Calculated properties

formula  system  method  remark  result
a-SiO₂ with a surface OH coverage of 4.1 per nm²  reaction O-H* + Hf(MeCp)2Me(OMe) → O-Hf(MeCp)2Me* + MeOH (Hf(MeCp)2Me(OMe) = methoxo(methyl)bis(methylcyclopentadienyl)hafnium) at a full inhibitor layer of trimethoxy(propyl)silane (bound by Si(nPr)(OMe)3 + H* → SiC5H13O2* + CH4O; 2.8 per nm²), lateral cell area 1.45 nm², under 10 Pa of gas  transition-state theory on rev-vdW-DF2//r2SCAN+rVV10  not checked against measurements; from a constrained structure, not a true saddle; one patch of a glass that a learned potential made; the final products' energy is unknown; the slab has a lower form; with estimated vibrations  log10 of the net rate per site in s⁻¹ at 150 °C, ignoring competing reactions -52.7; log10 of the net rate per site in s⁻¹ at 250 °C, ignoring competing reactions -43.5; log10 of the net rate per site in s⁻¹ at 350 °C, ignoring competing reactions -37.3
amorphous Si₃N₄ film surface with NH₂ and NH site densities of 4.3 and 4.3 nm⁻², respectively  reaction [C5H9O2]* + HfCp(NMe2)3 → NMe2* + [C5H9O2]Hf(C5H5)(NMe2)2 (HfCp(NMe2)3 = (cyclopentadienyl)tris(dimethylamido)hafnium) at a full inhibitor layer of pivalic acid (bound by tBuCOOH + NH2* → C5H9O2* + NH3; 3.4 per nm²), less one molecule per cell,, lateral cell area 1.16 nm², under 10 Pa of gas  transition-state theory on optB88-vdW//r2SCAN+rVV10  not checked against measurements; from a constrained structure, not a true saddle; its edge-sharing tetrahedra may be unusually reactive; one patch of a glass that a learned potential made; the final products' energy is unknown; the slab has a lower form; with estimated vibrations  log10 of the net rate per site in s⁻¹ at 150 °C, ignoring competing reactions -45.7; log10 of the net rate per site in s⁻¹ at 250 °C, ignoring competing reactions -37.8; log10 of the net rate per site in s⁻¹ at 350 °C, ignoring competing reactions -32.4
bare Ru(0001)  reaction Ru(dmbd)(CO)3 → Ru(dmbd)(CO)2* + CO* (Ru(dmbd)(CO)3 = tricarbonyl(2,3-dimethylbutadiene)ruthenium), 1.01 nm² cell, gas at 10 Pa  transition-state theory on optB88-vdW//r2SCAN+rVV10  r2SCAN+rVV10 missed its lab check on sticking probabilities; an upper limit; no saddle was found  log10 of the net rate per site in s⁻¹ at 150 °C, ignoring competing reactions 4.2; log10 of the net rate per site in s⁻¹ at 250 °C, ignoring competing reactions 4.1; log10 of the net rate per site in s⁻¹ at 350 °C, ignoring competing reactions 4.1; log10 of the net rate per site in s⁻¹ at 450 °C, ignoring competing reactions 4.1
bare W(110) surface  reaction triazole → C2H2N3* + H* (by N-H scission; triazole = 1,2,4-triazole), lateral cell area 1.13 nm², under 10 Pa of gas  transition-state theory on optB88-vdW//r2SCAN+rVV10  r2SCAN+rVV10 missed its lab check on sticking probabilities; with estimated vibrations  log10 of the net rate per site in s⁻¹ at 150 °C, ignoring competing reactions 0.8; log10 of the net rate per site in s⁻¹ at 250 °C, ignoring competing reactions 3.3; log10 of the net rate per site in s⁻¹ at 350 °C, ignoring competing reactions 4.3; log10 of the net rate per site in s⁻¹ at 450 °C, ignoring competing reactions 4.4
a-HfO₂ with a surface OH coverage of 6.7 per nm²  reaction O-H* + Ru(dmpd)2 → O-Ru(dmpd)* + Hdmpd (Ru(dmpd)2 = bis(2,4-dimethylpentadienyl)ruthenium), lateral cell area 1.19 nm², under 10 Pa of gas  transition-state theory on ωB97M-V//r2SCAN+rVV10  r2SCAN+rVV10 missed its lab check on sticking probabilities; an approximate top, which may be no true saddle; one patch of a glass that a learned potential made; the saddle may be that of another motion  log10 of the net rate per site in s⁻¹ at 150 °C, ignoring competing reactions -7.0; log10 of the net rate per site in s⁻¹ at 250 °C, ignoring competing reactions -3.3; log10 of the net rate per site in s⁻¹ at 350 °C, ignoring competing reactions -2.2; log10 of the net rate per site in s⁻¹ at 450 °C, ignoring competing reactions -2.1
bare Mo(110) surface  reaction [C5H7O2]* + Mo(NMe2)4 → NMe2* + [C5H7O2]Mo(NMe2)3* (Mo(NMe2)4 = tetrakis(dimethylamido)molybdenum) at a full inhibitor layer of acetylacetone (enol) (bound by Hacac → C5H7O2* + ½ H2; 3.3 per nm²), lateral cell area 1.54 nm², under 10 Pa of gas  transition-state theory on r2SCAN+rVV10  not checked against measurements; from a constrained structure, not a true saddle; the final products' energy is unknown; with estimated vibrations  log10 of the net rate per site in s⁻¹ at 150 °C, ignoring competing reactions -50.0; log10 of the net rate per site in s⁻¹ at 250 °C, ignoring competing reactions -41.5; log10 of the net rate per site in s⁻¹ at 350 °C, ignoring competing reactions -35.7
a-Al₂O₃ with a surface OH coverage of 7.2 per nm²  reaction O-H* + MoCl5 → O-MoCl4* + HCl at a full inhibitor layer of 1,2,4-triazole (bound by triazole + OH* → C2H2N3* + H2O; 2.7 per nm²), lateral cell area 1.11 nm², under 10 Pa of gas  transition-state theory on r2SCAN+rVV10  not checked against measurements; one patch of a glass that a learned potential made; the slab has a lower form; with estimated vibrations  log10 of the net rate per site in s⁻¹ at 250 °C, ignoring competing reactions 0.8; log10 of the net rate per site in s⁻¹ at 400 °C, ignoring competing reactions 2.5; log10 of the net rate per site in s⁻¹ at 550 °C, ignoring competing reactions 2.0
bare Cu(111) surface  reaction Ti(NMe2)4 → Ti(NMe2)3* + NMe2* (Ti(NMe2)4 = tetrakis(dimethylamido)titanium), lateral cell area 0.88 nm², under 10 Pa of gas  transition-state theory on r2SCAN+rVV10  this method missed its lab check on sticking probabilities; crowded by its periodic images; the product can fall back, so it assumes a further step that takes 1 s  log10 of the net rate per site in s⁻¹ at 150 °C, ignoring competing reactions -1.7; log10 of the net rate per site in s⁻¹ at 250 °C, ignoring competing reactions -4.5; log10 of the net rate per site in s⁻¹ at 350 °C, ignoring competing reactions -6.4; log10 of the net rate per site in s⁻¹ at 450 °C, ignoring competing reactions -7.9